First-principles data

Cu3Au-type TiIr3, Ag-for-Ir substitution (Ag_Ir), 1 in 24 / DFT (PBEsol) / average DOS within approximately ±0.4 eV of the Fermi level: 0.695 states/eV per atom
Ni2Cu4Al9 [P-3m1], Cd substituting for Cu (next to 8 Al and 3 Ni), 1 in 12 / DFT (r2SCAN) / average DOS within approximately ±0.4 eV of the Fermi level: 0.222 states/eV per atom
Co7 Ge6 Hf4 [Im-3m], Ti-for-Hf substitution (Ti_Hf), 1 in 8 / hybrid DFT (HSE06) / average DOS within approximately ±0.4 eV of the Fermi level: 0.441 states/eV per atom
Nb4SiC2 [Cmcm] / DFT (r2SCAN) / average DOS within approximately ±0.4 eV of the Fermi level: 0.388 states/eV per atom
Ca2 Pd3 Pt1 Si4 [C222], Bi-for-Si substitution (Bi_Si) (site 3 of 3), 1 in 12 / DFT (PBEsol) / average DOS within approximately ±0.4 eV of the Fermi level: 0.430 states/eV per atom
Ag4 Au3 Pt1 [P-1] / DFT (PBEsol) / average DOS within approximately ±0.4 eV of the Fermi level: 0.336 states/eV per atom
Ge1 Si5 W3 [Fmm2], Bi-for-Si substitution (Bi_Si) (next to 1 Ge, 4 Si and 5 W), 1 in 15 / hybrid DFT (HSE06) / average DOS within approximately ±0.4 eV of the Fermi level: 0.132 states/eV per atom
Au1 C1 Nb2 [R-3m] / HISS / average DOS within approximately ±0.4 eV of the Fermi level: 0.426 states/eV per atom
Al1 Pt1 Th1 [P31m] / hybrid DFT (HSE06) / average DOS within approximately ±0.4 eV of the Fermi level: 0.367 states/eV per atom
Na3LiPtO4 [Cm] / r2SCAN+rVV10 (remark: doubtful: a missing or small moment may come from starting with too little spin, or none) / average DOS within approximately ±0.4 eV of the Fermi level: 0.718 states/eV per atom
Mo1 V4 Zr1 [F-43m], neutral vanadium-site vacancy (v_V), 24-atom cell / DFT (r2SCAN) / average DOS within approximately ±0.4 eV of the Fermi level: 1.159 states/eV per atom
Ga3 Hf2 Ni3 Zr1 [Amm2] / DFT (PBEsol) / average DOS within approximately ±0.4 eV of the Fermi level: 0.440 states/eV per atom / energy of mixing ΔE_mix (reference states: HfNiGa and ZrNiGa, both in space group P-62m): 0.274 meV/atom
Pt1 S6 Ta2 [C2/m] / r2SCAN+D3(BJ) / average DOS within approximately ±0.4 eV of the Fermi level: 0.104 states/eV per atom
Bi4 Ga1 Si3 Sn4 [Cm] / DFT (r2SCAN) / average DOS within approximately ±0.4 eV of the Fermi level: 0.397 states/eV per atom / Γ-point frequency of the computational cell's topmost phonon branch: 225.1 cm^-1
Ge2 Hf3 [P4/mbm], Ca-for-Hf substitution (Ca_Hf) (4-fold site), 1 in 18 / BLYP / average DOS within approximately ±0.4 eV of the Fermi level: 0.647 states/eV per atom
Co2 Si2 Zr1 [I4/mmm], Hf-for-Co substitution (Hf_Co), 1 in 10 / DFT (r2SCAN) / average DOS within approximately ±0.4 eV of the Fermi level: 0.506 states/eV per atom
Ni12Sn3Bi [P4/mmm], Zn substituting for Ni (site 3 of 5), 8.33% Zn / DFT (r2SCAN) / average DOS within approximately ±0.4 eV of the Fermi level: 0.680 states/eV per atom
TiBr2I [Cmcm], Sn substituting for Ti, 1 in 8 / v2-sregTM (remark: doubtful: the cells may be in different spin or electronic states, so their differences needn't come from the stated change) / average DOS within approximately ±0.4 eV of the Fermi level: 0.583 states/eV per atom / DOS spin polarization near EF: 23.09 % / total spin magnetic moment of the cell: 1.996 Bohr magnetons / maximum local spin moment: 0.926 Bohr magnetons
Sc2 Si1 Zn3 [Fmmm] / DFT (PBEsol) / average DOS within approximately ±0.4 eV of the Fermi level: 0.545 states/eV per atom
W4Rh5Zn [P4/mmm], Ag substituting for Rh (site 2 of 3), 20% Ag / SCAN / average DOS within approximately ±0.4 eV of the Fermi level: 0.542 states/eV per atom
Al1 Ir1 Mo4 Nb2 [Pm], neutral Al-site vacancy (V_Al), 32-atom cell / hybrid DFT (HSE06) / average DOS within approximately ±0.4 eV of the Fermi level: 0.787 states/eV per atom
Ag2 Cu4 F1 O7 [P1], close pair / DFT (PBEsol) / average DOS within approximately ±0.4 eV of the Fermi level: 0.488 states/eV per atom / energy of the pair relative to the two isolated defects: -0.081 eV
Ge6 Mo2 Ti1 [C222], Si-for-Ge substitution (Si_Ge) (next to 5 Ge, 2 Mo and 3 Ti), 1 in 24 / vdW-DF2 / average DOS within approximately ±0.4 eV of the Fermi level: 0.415 states/eV per atom
Hf2 Si1 [I4/mcm] / r2SCAN+D3(BJ)+SOC / average DOS within approximately ±0.4 eV of the Fermi level: 0.400 states/eV per atom
Hf2 Sb3 Zr3 [P63/mcm], neutral native Sb interstitial (Sb_i), 32-atom cell / DFT (PBEsol) / average DOS within approximately ±0.4 eV of the Fermi level: 0.691 states/eV per atom
Nb6 Sn6 Sr1 [P6/mmm], neutral Nb antisite on the Sn site (Nb_Sn) (site 3 of 3), 26-atom cell / DFT-LDA / average DOS within approximately ±0.4 eV of the Fermi level: 0.642 states/eV per atom
ordered Ta0.625Nb0.375C [P4/mmm], Hf-for-Ta substitution (Hf_Ta) (site 2 of 2), 1 in 10 / DFT (r2SCAN) / average DOS within approximately ±0.4 eV of the Fermi level: 0.314 states/eV per atom
L10 AuCu [P4/mmm], vanadium-for-Cu substitution, 1 in 16 / DFT (r2SCAN) / average DOS within approximately ±0.4 eV of the Fermi level: 0.340 states/eV per atom / DOS spin polarization near EF: 10.41 % / total spin magnetic moment of the cell: 2.497 Bohr magnetons / maximum local spin moment: 2.344 Bohr magnetons
Nb1 S1 [P3m1], Ba-for-Nb substitution (Ba_Nb), 1 in 18 / hybrid DFT (HSE06) / average DOS within approximately ±0.4 eV of the Fermi level: 0.511 states/eV per atom
Se6 Sn1 Ta1 Ti1 [P3m1], Pb-for-Sn substitution (Pb_Sn), 1 in 4 / vdW-DF3-opt1 / average DOS within approximately ±0.4 eV of the Fermi level: 0.406 states/eV per atom
Cr2 N5 Zr3 [C2/m] / DFT (PBEsol) / average DOS within approximately ±0.4 eV of the Fermi level: 0.350 states/eV per atom / DOS spin polarization near EF: -25.39 % / maximum local spin moment: 1.900 Bohr magnetons
Mg1 Ti5 [P-6m2], neutral Ti-site vacancy (V_Ti) (site 3 of 3), 24-atom cell / DFT (r2SCAN) / average DOS within approximately ±0.4 eV of the Fermi level: 1.132 states/eV per atom